Computed values

RPBE predicts that an ordered alloy formed by replacing 1 out of every 8 Ga atoms with C in GaAs (gallium(III) arsenide) [No. 216] (neutral Ga7CAs8 cell of symmetry F-43m, in shear on (111) along [11-2], other stresses relaxed) (remark: not checked against measurements; earlier instabilities weren't tested) has an ideal shear strength (ISS) taken as the first peak in true stress of 4.29 GPa, an engineering shear strain γm corresponding to the stress maximum of 28 % and a relative change in ideal shear strength τ_max vs. the pure host of -19.0 %.
RPBE gives InP (indium(III) phosphide) [No. 216] (in shear on (111) along [11-2], other stresses relaxed) (remark: the same calculation in r2SCAN missed its lab check) an ideal shear strength (ISS) taken as the first peak in true stress of 4.41 GPa.
r²SCAN predicts that BN (boron nitride) [No. 216] (in shear on (111) along [11-2], other stresses relaxed) (remark: this method missed its lab check) has an ideal shear strength (ISS) taken as the first peak in true stress of 67.1 GPa and a normalized ideal shear strength τ_max/G of 0.186.
GGA-PBEsol predicts that ZrO2 (zirconium dioxide) [No. 137] (tetragonal structure, in shear on (011) along [100], other stresses relaxed) (remark: the same calculation in r2SCAN missed its lab check) has an ideal shear strength (ISS) taken as the first peak in true stress of 1.85 GPa.
r²SCAN gives SrTiO3 [Pm-3m] (cubic perovskite structure, in shear on (001) along [110], other stresses relaxed) (remark: this method missed its lab check; in r2SCAN the structure is unstable, or nearly so, even before it's strained; earlier instabilities weren't tested) an ideal shear strength (ISS) taken as the first peak in true stress of 32.7 GPa.
HSE06 on r2SCAN geometries predicts that an ordered alloy with Al on 1 of 8 Ga sites in GaN [P63mc] (wurtzite structure, neutral Ga7AlN8 cell of symmetry P3m1, in shear on (10-10) along [-12-10], other stresses relaxed) (remark: not checked against measurements; earlier instabilities weren't tested) has a theoretical strength in shear τth (estimated at the strain of the r²SCAN stress peak) of 21.0 GPa.
GGA-PBEsol predicts that TiN (titanium mononitride) [No. 225] (under a constant hydrostatic pressure of 4 GPa, in shear on (110) along [1-10], other stresses relaxed, stress and strain counted from the hydrostatic state) (remark: not checked against measurements; in r2SCAN an instability sets in before the peak) has an ideal shear strength (ISS) taken as the first peak in true stress of 34.9 GPa and an engineering shear strain γm corresponding to the stress maximum of 21 %.
GGA-PBEsol predicts that LiNbO3 (LN) [No. 161] (LiNbO3-type structure, in shear on (11-20) along [1-100], other stresses relaxed) (remark: the same calculation in r2SCAN missed its lab check) has an ideal shear strength (ISS) taken as the first peak in true stress of 9.00 GPa.
HSE06 on r2SCAN geometries gives an ordered alloy formed by replacing 1 out of every 16 Si atoms with Pb in Si (silicon) [No. 227] (neutral Si15Pb cell of symmetry F-43m, in shear on (111) along [11-2], other stresses relaxed) (remark: not checked against measurements; a rough estimate, from a coarse k-mesh; earlier instabilities weren't tested) a theoretical strength in shear τth (estimated at the strain of the r²SCAN stress peak) of 7.74 GPa.
RPBE gives Al2O3 [R-3c] (corundum-type structure, in shear on (01-12) along [01-1-1], other stresses relaxed) (remark: the same calculation in r2SCAN missed its lab check) an ideal shear strength (ISS) taken as the first peak in true stress of 32.1 GPa.
r²SCAN gives Mo (molybdenum) [No. 229] (under a constant hydrostatic pressure of 8 GPa, in shear on (112) along [-1-11], other stresses relaxed, stress and strain counted from the hydrostatic state) (remark: not checked against measurements) an ideal shear strength (ISS) taken as the first peak in true stress of 17.7 GPa and an engineering shear strain γm corresponding to the stress maximum of 17.5 %.
RPBE predicts that Pt (platinum) [No. 225] (in shear on (001) along [110], other stresses relaxed) (remark: the same calculation in r2SCAN missed its lab check; sensitive to the electronic smearing; in r2SCAN an instability sets in before the peak) has an ideal shear strength (ISS) taken as the first peak in true stress of 4.28 GPa.
r²SCAN predicts that MoSi2 (molybdenum disilicide) [No. 139] (C11b structure, in shear on (011) along [100], other stresses relaxed) (remark: this method missed its lab check; in r2SCAN an instability sets in before the peak) has an ideal shear strength (ISS) taken as the first peak in true stress of 27.9 GPa and a normalized ideal shear strength τ_max/G of 0.136.
GGA-PBEsol gives Ge (germanium) [No. 227] (in shear on (001) along [110], other stresses relaxed) (remark: the same calculation in r2SCAN missed its lab check) an ideal shear strength (ISS) taken as the first peak in true stress of 9.13 GPa.
RPBE gives an ordered alloy with Si on 1 of 8 N sites in AlN [P63mc] (wurtzite structure, neutral Al8N7Si cell of symmetry P3m1, in shear on (10-10) along [-12-10], other stresses relaxed) (remark: not checked against measurements; earlier instabilities weren't tested) an ideal shear strength (ISS) taken as the first peak in true stress of 11.4 GPa, an engineering shear strain γm corresponding to the stress maximum of 26.6 % and a relative change in ideal shear strength τ_max vs. the pure host of -36.8 %.
GGA-PBEsol gives RuAl (ruthenium aluminide) [No. 221] (under a constant hydrostatic pressure of 4 GPa, in shear on (110) along [001], other stresses relaxed, stress and strain counted from the hydrostatic state) (remark: not checked against measurements; in r2SCAN an instability sets in before the peak) an ideal shear strength (ISS) taken as the first peak in true stress of 19.8 GPa and an engineering shear strain γm corresponding to the stress maximum of 24.5 %.
r²SCAN predicts that Al (aluminum) [No. 225] (under a constant hydrostatic pressure of 8 GPa, in shear on (111) along [11-2], other stresses relaxed, stress and strain counted from the hydrostatic state) (remark: not checked against measurements; in r2SCAN an instability sets in before the peak) has an ideal shear strength (ISS) taken as the first peak in true stress of 5.22 GPa and an engineering shear strain γm corresponding to the stress maximum of 17.5 %.
GGA-PBEsol predicts that MgO (magnesia) [No. 225] (in shear on (001) along [110], other stresses relaxed) (remark: the same calculation in r2SCAN missed its lab check) has an ideal shear strength (ISS) taken as the first peak in true stress of 23.2 GPa.
GGA-PBEsol gives SiC [P63mc] (4H polytype, in shear on (11-22) along [11-2-3], other stresses relaxed) (remark: the same calculation in r2SCAN missed its lab check) an ideal shear strength (ISS) taken as the first peak in true stress of 51.7 GPa.
GGA-PBEsol predicts that CaF2 (calcium fluoride) [No. 225] (fluorite-type structure, in shear on (001) along [110], other stresses relaxed) (remark: the same calculation in r2SCAN missed its lab check; in r2SCAN an instability sets in before the peak) has an ideal shear strength (ISS) taken as the first peak in true stress of 5.54 GPa.
GGA-PBEsol predicts that Ta (tantalum metal) [No. 229] (under a constant hydrostatic pressure of 4 GPa, in shear on (112) along [-1-11], other stresses relaxed, stress and strain counted from the hydrostatic state) (remark: not checked against measurements; in r2SCAN an instability sets in before the peak) has an ideal shear strength (ISS) taken as the first peak in true stress of 7.44 GPa and an engineering shear strain γm corresponding to the stress maximum of 19.8 %.
GGA-PBEsol predicts that Rh (rhodium metal) [No. 225] (in shear on (111) along [1-10], other stresses relaxed) (remark: the same calculation in r2SCAN missed its lab check) has an ideal shear strength (ISS) taken as the first peak in true stress of 15.6 GPa.
GGA-PBEsol predicts that CdTe [F-43m] (in shear on (111) along [1-10], other stresses relaxed) (remark: the same calculation in r2SCAN missed its lab check) has an ideal shear strength (ISS) taken as the first peak in true stress of 2.07 GPa.
GGA-PBEsol gives an ordered alloy with Ga on 1 of 16 C sites in C [Fd-3m] (neutral C15Ga cell of symmetry F-43m, in shear on (111) along [11-2], other stresses relaxed) (remark: not checked against measurements; earlier instabilities weren't tested) an ideal shear strength (ISS) taken as the first peak in true stress of 51.1 GPa, an engineering shear strain γm corresponding to the stress maximum of 24.5 % and a relative change in ideal shear strength τ_max vs. the pure host of -45.7 %.
r²SCAN gives AuAl2 (purple gold) [No. 225] (fluorite-type structure, in shear on (001) along [100], other stresses relaxed) (remark: this method missed its lab check; the structure may change to another form before the highest stress) an ideal shear strength (ISS) taken as the first peak in true stress of 5.15 GPa and a normalized ideal shear strength τ_max/G of 0.094.
r²SCAN predicts that BAs (boron arsenide) [No. 216] (in shear on (111) along [11-2], other stresses relaxed) (remark: this method missed its lab check; another distortion may set in much earlier) has an ideal shear strength (ISS) taken as the first peak in true stress of 21.1 GPa and a normalized ideal shear strength τ_max/G of 0.172.
RPBE predicts that Ir (iridium) [No. 225] (in shear on (110) along [1-10], other stresses relaxed) (remark: the same calculation in r2SCAN missed its lab check; in r2SCAN an instability sets in before the peak) has an ideal shear strength (ISS) taken as the first peak in true stress of 28.8 GPa.
RPBE gives TaN (tantalum mononitride) [No. 187] (WC-type structure, under a constant hydrostatic tension of 2 GPa, in shear on (0001) along [1-100], other stresses relaxed, stress and strain counted from the hydrostatic state) (remark: not checked against measurements) an ideal shear strength (ISS) taken as the first peak in true stress of 24.1 GPa and an engineering shear strain γm corresponding to the stress maximum of 15.1 %.
r²SCAN gives LiTaO3 (lithium tantalate) [No. 161] (LiNbO3-type structure, in shear on (0001) along [-1100], other stresses relaxed) (remark: this method missed its lab check; the functionals may not fail in the same way; in r2SCAN an instability sets in before the peak) an ideal shear strength (ISS) taken as the first peak in true stress of 13.9 GPa and a normalized ideal shear strength τ_max/G of 0.140.
RPBE gives WSi2 (tungsten disilicide) [No. 139] (C11b structure, in shear on (010) along [100], other stresses relaxed) (remark: the same calculation in r2SCAN missed its lab check; in r2SCAN an instability sets in before the peak) an ideal shear strength (ISS) taken as the first peak in true stress of 33.7 GPa.
GGA-PBEsol predicts that TiSi2 (titanium disilicide) [No. 70] (C54 structure, axes b < a < c, in shear on (001) along [010], other stresses relaxed) (remark: the same calculation in r2SCAN missed its lab check; in r2SCAN an instability sets in before the peak) has an ideal shear strength (ISS) taken as the first peak in true stress of 21.5 GPa.
RPBE predicts that NiSi (nickel monosilicide) [No. 62] (MnP-type structure, axes b < a < c, in shear on (001) along [010], other stresses relaxed) (remark: the same calculation in r2SCAN missed its lab check; not well converged with the k-mesh, so an early peak may not be real) has an ideal shear strength (ISS) taken as the first peak in true stress of 7.18 GPa.